TiC (Pm-3m); DFT (PBE); net moment: 0.20 μB per atom
Ba$_{2}$Pt$_{2}$Ge (Fdd2, #43); DFT (PBE); density: 9.23 g/cm³; cohesive energy: 4.49 eV/atom; states at Fermi level: 0.30 per eV per atom
NaBaYF$_{6}$ (P$\bar{6}$, #174); DFT (r2SCAN); density: 4.74 g/cm³; energy above competing phases: 53 meV/atom; cohesive energy: 5.41 eV/atom
Ti$_{2}$CrC$_{3}$ (P$\bar{3}$m1, #164); DFT (r2SCAN); volume: 9.6 Å³ per atom